First-principles data

RbHgBr3 (Pm-3m) was studied in r2SCAN meta-GGA, where its density equals 5.033 g/cm3, its average nearest-neighbor distance equals 3.020 Å, its unit-cell edge length a equals 5.577 Å and its average Rb-site bond length (12 nearest neighbors) equals 3.944 Å.

Pd3NiZn2 (P4/mmm) was studied in GGA-PBEsol, where its density equals 10.56 g/cm3, its average nearest-neighbor distance equals 2.578 Å, its unit-cell edge length a equals 3.014 Å, its cell parameter along the c axis equals 8.809 Å and its average Zn-site bond length (8 nearest neighbors) equals 2.601 Å.

InAl3N2As2 (Cmm2) was studied in GGA-PBEsol, where its density equals 4.618 g/cm3, its average nearest-neighbor distance equals 2.096 Å, its unit-cell edge length a equals 6.534 Å, its b lattice parameter equals 7.658 Å, its cell parameter along the c axis equals 5.369 Å and its average Al-site bond length (2 nearest neighbors) equals 1.912 Å.

B4NP2As (Pmm2) was studied in HSE06 hybrid DFT, where its density equals 3.830 g/cm3, its average nearest-neighbor distance equals 1.870 Å, its unit-cell edge length a equals 3.097 Å, its b lattice parameter equals 3.105 Å, its cell parameter along the c axis equals 8.753 Å and its first-shell ⟨d⟩ at the B site equals 1.881 Å.

Within r2SCAN meta-GGA, Mg3SiO (Imma) is found to have a density of 2.668 g/cm3, an average nearest-neighbor distance of 2.239 Å, a unit-cell edge length a of 5.899 Å, a b lattice parameter of 8.346 Å, a cell parameter along the c axis of 5.915 Å and an average Mg-site bond length (2 nearest neighbors) of 2.090 Å.

Within GGA-PBEsol, ordered ZrSe0.5S0.5 (P2_1/m) is found to have a density of 6.591 g/cm3 and an average nearest-neighbor distance of 2.604 Å.

Within r²SCAN+D3(BJ), AuCu2S2 (I4/mmm) is found to have a density of 7.739 g/cm3, an average nearest-neighbor distance of 2.338 Å, a unit-cell edge length a of 3.322 Å, a cell parameter along the c axis of 15.10 Å and an average Cu-site bond length (4 nearest neighbors) of 2.351 Å.

Nb6Pd3Au (Amm2) was studied in r2SCAN meta-GGA, where its density equals 10.48 g/cm3, its average nearest-neighbor distance equals 2.775 Å, its unit-cell edge length a equals 4.701 Å, its b lattice parameter equals 4.701 Å, its cell parameter along the c axis equals 15.40 Å and its average Au-site bond length (14 nearest neighbors) equals 2.987 Å.

Within r2SCAN meta-GGA, La2TiN2S2 (I4/mmm) is found to have a density of 5.628 g/cm3, an average nearest-neighbor distance of 2.373 Å, a unit-cell edge length a of 4.091 Å, a cell parameter along the c axis of 14.73 Å and a first-shell ⟨d⟩ at the S site of 2.552 Å.

Within r2SCAN meta-GGA, Y4Sc3GaO12 (P-1) is found to have a density of 5.206 g/cm3, an average nearest-neighbor distance of 2.086 Å, a unit-cell edge length a of 5.382 Å, a b lattice parameter of 5.681 Å, a cell parameter along the c axis of 7.848 Å and an average Sc-site bond length (6 nearest neighbors) of 2.099 Å.

LaSb (P6_3/mmc) was studied in GGA-PBEsol, where its density equals 6.216 g/cm3, its average nearest-neighbor distance equals 3.270 Å, its unit-cell edge length a equals 4.499 Å, its cell parameter along the c axis equals 7.945 Å and its shortest interatomic distance involving La equals 3.270 Å.

SnCd2STe2 (P-3m1) was studied in r2SCAN meta-GGA, where its density equals 6.550 g/cm3, its average nearest-neighbor distance equals 2.946 Å, its unit-cell edge length a equals 4.223 Å, its cell parameter along the c axis equals 10.36 Å and its average Cd-site bond length (6 nearest neighbors) equals 2.933 Å.

Within HSE06 hybrid DFT, KGaS2 (I-42d) is found to have a density of 2.821 g/cm3, an average nearest-neighbor distance of 2.498 Å, a unit-cell edge length a of 6.886 Å, a cell parameter along the c axis of 8.586 Å and an average K-site bond length (4 nearest neighbors) of 3.133 Å.

Au3Mg4 (I4/mmm) was studied in r2SCAN meta-GGA, where its density equals 8.828 g/cm3, its average nearest-neighbor distance equals 2.778 Å, its unit-cell edge length a equals 3.535 Å and its average Mg-site bond length (10 nearest neighbors) equals 2.937 Å.

CsIH6 (R-3m) was studied in HSE06 hybrid DFT, where its density equals 2.732 g/cm3, its average nearest-neighbor distance equals 2.053 Å, its unit-cell edge length a equals 8.075 Å, its cell parameter along the c axis equals 8.587 Å and its first-shell ⟨d⟩ at the H site equals 1.888 Å.

EuCu4Sn2 (I4/mcm) was studied in GGA-PBEsol, where its density equals 8.681 g/cm3, its average nearest-neighbor distance equals 2.629 Å, its unit-cell edge length a equals 7.983 Å, its cell parameter along the c axis equals 7.727 Å and its average Eu-site bond length (18 nearest neighbors) equals 3.423 Å.

Within r2SCAN meta-GGA, Ba2ZrNbO6 (P4/mmm) is found to have a density of 6.431 g/cm3, an average nearest-neighbor distance of 2.227 Å, a unit-cell edge length a of 5.873 Å, a cell parameter along the c axis of 4.153 Å and an average Zr-site bond length (6 nearest neighbors) of 2.105 Å.

CdMnGe (P4/nmm) was studied in r2SCAN meta-GGA, where its density equals 7.238 g/cm3, its average nearest-neighbor distance equals 2.638 Å, its unit-cell edge length a equals 4.154 Å, its cell parameter along the c axis equals 6.380 Å and its average Ge-site bond length (9 nearest neighbors) equals 2.785 Å.

FeCoB2 (P1) was studied in GGA-PBEsol, where its density equals 7.442 g/cm3, its average nearest-neighbor distance equals 1.963 Å, its unit-cell edge length a equals 4.934 Å, its b lattice parameter equals 4.938 Å and its cell parameter along the c axis equals 5.485 Å.

Within r2SCAN meta-GGA, HfTi2Cr2N5 (R3m) is found to have a density of 7.680 g/cm3, an average nearest-neighbor distance of 2.112 Å, a unit-cell edge length a of 3.042 Å, a cell parameter along the c axis of 36.28 Å and an average Cr-site bond length (6 nearest neighbors) of 2.097 Å.

C6H6In2F2O4 (P-1) was studied in HSE06+D3, where its density equals 3.017 g/cm3, its average nearest-neighbor distance equals 1.226 Å, its unit-cell edge length a equals 5.230 Å, its b lattice parameter equals 5.266 Å, its cell parameter along the c axis equals 8.655 Å and its average In-site bond length (2 nearest neighbors) equals 2.067 Å.

Within r2SCAN meta-GGA, CuVO3 (Im-3) (-2% biaxial strain in the (001) plane) is found to have a density of 5.901 g/cm3, an average nearest-neighbor distance of 1.920 Å, a smallest first-neighbour distance of vanadium of 1.870 Å, a longest center-to-vertex distance in the V coordination polyhedron of 1.919 Å and an ε⊥ (normal to the (001) plane) of 1.478 %.

Within GGA-PBEsol, MnSn2 (P4/mmm) (remark: not the ground state) is found to have a density of 7.500 g/cm3, an average nearest-neighbor distance of 2.764 Å, a unit-cell edge length a of 4.636 Å, a cell parameter along the c axis of 3.012 Å and an average Sn-site bond length (10 nearest neighbors) of 3.019 Å.

Within r2SCAN meta-GGA, MgGeS3 (C2/c) is found to have a density of 3.078 g/cm3, an average nearest-neighbor distance of 2.266 Å, a unit-cell edge length a of 12.03 Å, a b lattice parameter of 11.19 Å, a cell parameter along the c axis of 6.350 Å and a β angle of the conventional unit cell of 102.9 degrees.

AgCd2InSe4 (Cm) was studied in r2SCAN meta-GGA, where its density equals 5.551 g/cm3, its average nearest-neighbor distance equals 2.607 Å, its unit-cell edge length a equals 15.84 Å, its b lattice parameter equals 4.316 Å, its cell parameter along the c axis equals 7.496 Å and its β angle of the conventional unit cell equals 117.0 degrees.

Within GGA-PBEsol, ZrPt2In5 (I4/mmm) is found to have a density of 11.13 g/cm3, an average nearest-neighbor distance of 2.835 Å, a unit-cell edge length a of 4.431 Å, a cell parameter along the c axis of 16.05 Å and an average Pt-site bond length (12 nearest neighbors) of 2.933 Å.

Within HSE06 hybrid DFT, LiNbCoAl (F-43m) (-2.4% uniaxial strain along [110]) is found to have a density of 6.144 g/cm3, an average nearest-neighbor distance of 2.509 Å, a smallest first-neighbour distance of cobalt of 2.505 Å, a longest center-to-vertex distance in the Co coordination polyhedron of 2.567 Å and a mean ε_trans of 0.588 %.

Within r2SCAN meta-GGA, Mo5Ag2 (C2/m) is found to have a density of 10.25 g/cm3, an average nearest-neighbor distance of 2.612 Å, a unit-cell edge length a of 13.66 Å, a b lattice parameter of 2.623 Å, a cell parameter along the c axis of 6.971 Å and a β angle of the conventional unit cell of 115.5 degrees.

Within r2SCAN meta-GGA, Sr3Ta2O3S4 (P6_3) is found to have a density of 5.337 g/cm3, an average nearest-neighbor distance of 2.277 Å, a unit-cell edge length a of 10.08 Å, a cell parameter along the c axis of 5.661 Å and an average Sr-site bond length (2 nearest neighbors) of 2.500 Å.

Hf2Al2NbN5 (R-3m) was studied in r2SCAN meta-GGA, where its density equals 9.327 g/cm3, its average nearest-neighbor distance equals 2.133 Å, its unit-cell edge length a equals 3.051 Å, its cell parameter along the c axis equals 38.02 Å and its average Al-site bond length (6 nearest neighbors) equals 2.096 Å.

RbMg3CdP3 (Pmm2) was studied in GGA-PBEsol, where its density equals 3.151 g/cm3, its average nearest-neighbor distance equals 2.706 Å, its unit-cell edge length a equals 4.318 Å, its b lattice parameter equals 4.351 Å, its cell parameter along the c axis equals 10.20 Å and its average Rb-site bond length (20 nearest neighbors) equals 3.993 Å.

Pb3S4 (Pbam) was studied in r2SCAN meta-GGA, where its density equals 6.569 g/cm3, its average nearest-neighbor distance equals 2.705 Å, its unit-cell edge length a equals 7.943 Å, its b lattice parameter equals 11.70 Å, its cell parameter along the c axis equals 4.079 Å and its first-shell ⟨d⟩ at the S site equals 2.895 Å.